Simulation summary

According to r2SCAN+rVV10, actinium germanide (Ac₅Ge₃) (P6₃/mcm) has a formation enthalpy of -0.71 eV/atom.
At the r2SCAN+rVV10 level, cesium gallium sulfide (Cs₇Ga₉S₁₆) (P2) shows a total magnetic moment per atom of 0.00 μB per atom.